Computed values

- C dangling bond (backed by three Si, a C adatom over a second-layer C) with P in place of the C near the interface of SiO2 on the polar faces of 4H-SiC, 0.4 Å into a-SiO2 from interface 1, SiO2/4H-SiC(0001) (Si face): TASK (remark: one site in one model; the same calculation in HSE06 missed its lab check) +2/+1 trap level above the valence band edge of 4H-SiC 0.29 eV, +1/0 trap level above the valence band edge of 4H-SiC 0.60 eV